low-density amorphous structure of InGaZnO4 at 5.24 grams per cubic centimetre, In atom (bonded to 5 O; 3.97 Å from the defect) at interstitial H (charge -1; as a hydroxyl; nearest metals Ga at 2.5 Å, In at 2.6 Å, In at 2.9 Å, Ga at 2.9 Å and In at 3.0 Å) by HSE06 on r²SCAN geometries (remark: such values missed their lab check, which had only other elements; a learned potential made the glass; metals trap two of the electrons, and in HSE06 such forms are almost never as stable as charge +1; includes a lasting rearrangement of the glass) → indium-115 quadrupolar coupling C_Q 168 MHz